Computed values

We ran ωB97X-D3(BJ) on the abstraction reaction WO2Cl2 + GeH3 → WO2Cl + GeH3Cl in the gas phase and found that its Hirshfeld partial charge on the W atom of the first product is 0.77 e, its Ge-Cl distance (new bond, second product) is 2.15 angstrom, its Mayer bond order of the new Ge-Cl bond in the second product is 1.01 and its Hirshfeld (stockholder) charge on the second product's Ge atom is 0.33 e.